Task: estimate the r2SCAN+U result for BiMg30NiO32 [#47].
Answer: nearest-neighbour Mg–O distance 1.99 Å, nearest-neighbour Ni–O distance 2.16 Å and nearest-neighbour Bi–O distance 2.25 Å

Q: What does r2SCAN give for Zr2Ni3 [Cmce]?
A: The NN Ni–Ni separation is 2.34 Å and the nearest-neighbour Zr–Ni distance is 2.63 Å.

Q: What does r2SCAN give for LaRh3 [#194]?
A: The NN Rh–Rh separation is 2.64 Å and the nearest-neighbour La–Rh distance is 3.06 Å.

Q: What does r2SCAN give for LaIrPdSn2 [#11]?
A: The nearest-neighbour Ir–Sn distance is 2.58 Å, the nearest-neighbour Pd–Sn distance is 2.66 Å and the nearest-neighbour La–Pd distance is 3.26 Å.

Q: What does r2SCAN give for Zr2PdAl3 [#166]?
A: The nearest-neighbour Pd–Al distance is 2.60 Å and the nearest-neighbour Zr–Al distance is 3.07 Å.

Q: What does r2SCAN give for Ba2NiRhSn4 [#38]?
A: The nearest-neighbour Ni–Sn distance is 2.67 Å, the nearest-neighbour Rh–Sn distance is 2.73 Å, the nearest-neighbour Ba–Rh distance is 3.46 Å and the nearest-neighbour Ba–Ni distance is 3.47 Å.

Task: estimate the r2SCAN result for La2Pd5Cu5 [#47].
Answer: NN Cu–Cu separation 2.46 Å, nearest-neighbour Pd–Cu distance 2.54 Å and nearest-neighbour La–Cu distance 3.02 Å

Task: estimate the r2SCAN+U result for Cs4CeF7 [#12].
Answer: nearest-neighbour Ce–F distance 2.26 Å and nearest-neighbour Cs–F distance 2.87 Å

Task: estimate the r2SCAN+rVV10 result for AgNb4P2S20 [#15].
Answer: nearest-neighbour P–S distance 2.00 Å, NN S–S separation 2.03 Å, nearest-neighbour Ag–S distance 2.39 Å and nearest-neighbour Nb–S distance 2.47 Å

Task: estimate the r2SCAN result for Zr4Ir2N [#227].
Answer: nearest-neighbour Zr–N distance 2.31 Å and nearest-neighbour Zr–Ir distance 2.75 Å

Q: What does r2SCAN+rVV10 give for RbAg2IBr2 [#11]?
A: The nearest-neighbour Ag–Br distance is 2.69 Å, the nearest-neighbour Ag–I distance is 2.90 Å and the nearest-neighbour Rb–Br distance is 3.42 Å.

Task: estimate the r2SCAN+rVV10 result for Ba2As2S5 [#29].
Answer: nearest-neighbour As–S distance 2.20 Å and nearest-neighbour Ba–S distance 3.13 Å

Q: What does r2SCAN give for Y3Fe2Si4 [#12]?
A: The nearest-neighbour Fe–Si distance is 2.31 Å and the nearest-neighbour Y–Si distance is 2.92 Å.

Task: estimate the r2SCAN result for La3YIr8 [#160].
Answer: NN Ir–Ir separation 2.68 Å, nearest-neighbour Y–Ir distance 3.14 Å and nearest-neighbour La–Ir distance 3.15 Å

Q: What does r2SCAN give for SrCoPdGe2 [I-4m2]?
A: The nearest-neighbour Co–Ge distance is 2.45 Å, the nearest-neighbour Pd–Ge distance is 2.45 Å and the nearest-neighbour Sr–Ge distance is 3.32 Å.

Q: What does r2SCAN give for La2Pd3Ga4Sn [P-4m2]?
A: The nearest-neighbour Pd–Ga distance is 2.46 Å, the nearest-neighbour Ga–Sn distance is 2.71 Å and the nearest-neighbour La–Ga distance is 3.31 Å.

Q: What does r2SCAN+U+rVV10 give for RaFeBr4 [I4122]?
A: The nearest-neighbour Fe–Br distance is 2.45 Å and the nearest-neighbour Ra–Br distance is 3.34 Å.

Task: estimate the r2SCAN result for Cr2RhN [#187].
Answer: nearest-neighbour Cr–N distance 2.03 Å and nearest-neighbour Cr–Rh distance 2.67 Å

Q: What does r2SCAN give for Mg3Zn9Al2 [Immm]?
A: The NN Zn–Zn separation is 2.46 Å, the nearest-neighbour Zn–Al distance is 2.59 Å and the nearest-neighbour Mg–Zn distance is 2.86 Å.

Task: estimate the r2SCAN+rVV10 result for Al2AmTe4 [#125].
Answer: nearest-neighbour Al–Te distance 2.63 Å and nearest-neighbour Am–Te distance 3.43 Å

Q: What does r2SCAN+U give for MgNi2SbO6 [#146]?
A: The nearest-neighbour Sb–O distance is 1.97 Å, the nearest-neighbour Ni–O distance is 1.98 Å and the nearest-neighbour Mg–O distance is 2.03 Å.

Task: estimate the r2SCAN+rVV10 result for ordered CsGaTe0.5S1.5 [#8].
Answer: nearest-neighbour Ga–S distance 2.27 Å, nearest-neighbour Ga–Te distance 2.61 Å and nearest-neighbour Cs–S distance 3.44 Å

Q: What does r2SCAN+rVV10 give for C7H10Al3FNO12P3 [#2]?
A: The nearest-neighbour H–C distance is 1.08 Å, the nearest-neighbour N–C distance is 1.35 Å, the nearest-neighbour P–O distance is 1.50 Å, the nearest-neighbour Al–O distance is 1.72 Å and the nearest-neighbour Al–F distance is 1.86 Å.

Q: What does r2SCAN give for LaEu3Al8 [R3m]?
A: The NN Al–Al separation is 2.84 Å, the nearest-neighbour Eu–Al distance is 3.32 Å and the nearest-neighbour La–Al distance is 3.34 Å.